First-principles data

r2SCAN run on RhPd2In6 (P-3m1) finished: ratio of absorption cross-section to particle volume for a small sphere suspended in water at wavelengths of 400 to 700 nm = 22 μm²/μm³, ratio of absorption cross-section to particle volume for a small sphere suspended in water at wavelengths of 700 to 1350 nm = 2.7 μm²/μm³
r2SCAN run on HfIr4Zn2Sn (P4/mmm) finished: plasma frequency = 4.07 eV, root-mean-square Fermi velocity = 6.18 ×10⁵ m/s, ρ·λ = 19.9 ×10⁻¹⁶ Ω m², minimum plasma frequency = 3.55 eV, largest principal plasma frequency = 4.96 eV, ρλ along the most favorable axis = 12.2 ×10⁻¹⁶ Ω m²
r2SCAN run on Sc3RuAl3Si2 (P-62m) finished: R(450 nm) = 55 %, R(550 nm) = 45 %, R(633 nm) = 51 %, R(650 nm) = 51 %
r2SCAN run on Ca3InSn2 (P4/mmm) finished: electric field gradient Vzz at In = 6.59 ×10²¹ V/m², EFG asymmetry (In) = 0.00, magnitude of the In quadrupole coupling constant = 123 MHz, position of the highest-frequency peak in the indium NQR spectrum = 20.5 MHz, electric field gradient Vzz at Sn = -6.55 ×10²¹ V/m², EFG asymmetry (Sn) = 0.00
r2SCAN run on YAg2GeSe4 (Cm) finished: Bader partial charge averaged over Ag sites = 0.41 e, Bader partial charge averaged over Y sites = 1.97 e, Bader partial charge averaged over Ge sites = 0.76 e, Bader partial charge averaged over Se sites = -0.89 e
r²SCAN+rVV10 run on Na2TlAg3Br6 (C2/m) finished: electron DOS effective mass = 1.0 m_0, Nc at room temperature = 2.6e+19 per cm³, gap to the next-higher conduction band = 0.64 eV, effective mass of holes = 0.57 m_0, valence-band density-of-states effective mass = 1.3 m_0, valence-band effective DOS at room temperature = 3.9e+19 per cm³
r2SCAN run on Zr2Ni6Si (C2/m) finished: nearest-neighbour Ni–Si distance = 2.32 Å, NN Ni–Ni separation = 2.38 Å, nearest-neighbour Zr–Ni distance = 2.70 Å
r2SCAN run on ordered Ba0.8Ca0.2Zn (P4/mmm) finished: Ba 5d PDOS at EF (states/eV/Ba atom) = 0.94, Ca 3d PDOS at EF (states/eV/Ca atom) = 0.68, Zn 3d PDOS at EF (states/eV/Zn atom) = 0.006
r2SCAN run on CaHgCdF6 (P42nm) finished: calculated Eg = 3.11 eV
HSE06 run on BaYSe2F (P4/mmm) finished: calculated Eg = 2.37 eV
HSE06 run on Li2SrIrF8 (P-1) finished: calculated Eg = 2.50 eV
r2SCAN run on CaPt3Ga2 (P6/mmm) finished: Bader partial charge averaged over Ca sites = 1.49 e, Bader partial charge averaged over Pt sites = -0.90 e, Bader partial charge averaged over Ga sites = 0.60 e
r2SCAN run on Sc2Co3Pd (P63/mmc) finished: N(EF) = 0.42 per eV per atom
r2SCAN run on K2Mo3O10 (C2/c) finished: E above hull = 8 meV/atom, E_coh = 5.34 eV atom⁻¹, mass per unit volume = 3.58 g cm⁻³; vs measured: density = 3.6 g/cm³ (single crystal, experimental density, direct density measurement)
r2SCAN run on Pd5Pt2Au (C2/m) finished: mean atomic volume = 15.5 Å³ per atom
r2SCAN run on TiPdPb (F-43m) finished: nearest-neighbour Pd–Pb distance = 2.71 Å, nearest-neighbour Ti–Pd distance = 2.71 Å
r²SCAN+U run on tetragonal Sr8Fe8O23 finished: Sr 4d PDOS at EF (states/eV/Sr atom) = 0.002, Fe 3d PDOS at EF (states/eV/Fe atom) = 0.075, O 2p PDOS at EF (states/eV/O atom) = 0.085
r2SCAN run on CuAuSn (I4/mmm) finished: Cu 3d PDOS at EF (states/eV/Cu atom) = 0.081, Au 5d PDOS at EF (states/eV/Au atom) = 0.084, Sn 5s PDOS at EF (states/eV/Sn atom) = 0.082, Sn 5p PDOS at EF (states/eV/Sn atom) = 0.42
r2SCAN run on BaSr(SO3)2 (C2/c) finished: nearest-neighbour S–O distance = 1.53 Å, nearest-neighbour Sr–O distance = 2.52 Å, nearest-neighbour Ba–O distance = 2.78 Å
r²SCAN shifted to the HSE06 gap run on ordered CeTa0.5Nb0.5N3 (P21/c) finished: refractive index extrapolated to infinite wavelength = 3.84, high-frequency dielectric constant = 14.7, refractive index n (λ = 589 nm) = 4.68, Δn(λ → ∞) = 0.067, Δn(589 nm) = 0.375, direct absorption edge (α = 1 μm⁻¹) = 1.15 eV
r2SCAN run on Zr2TiInO (P4/mmm) finished: R(450 nm) = 53 %, R(550 nm) = 58 %, R(633 nm) = 56 %, R(650 nm) = 57 %
r2SCAN run on MgScZrS4 (Imma) finished: ρλ along the worst axis = 41.5 ×10⁻¹⁶ Ω m²
r2SCAN run on LaY2NpO8 (P2/m) finished: Np 6d orbital occupancy per atom = 1.5, band center ε_6d − E_VBM of occupied Np states = -4.48 eV, Np 5f orbital occupancy per atom = 3.5, band center ε_5f − E_VBM of occupied Np states = -2.74 eV, O 2p orbital occupancy per atom = 4.7, band center ε_2p − E_VBM of occupied O states = -2.58 eV
r2SCAN run on C14 Laves phase TiFe2 (P63/mmc) finished: unscreened Drude plasma energy = 3.09 eV, lowest principal unscreened plasma frequency = 2.80 eV, energy of the lowest plasmon mode = 9.58 eV, LSPR quality factor −ε′/ε″ (λ = 633 nm) = 0.09, solar-weighted absorptance of an optically thick sample = 40 %, luminous transmittance T_lum for a 10 nm thin film = 17 %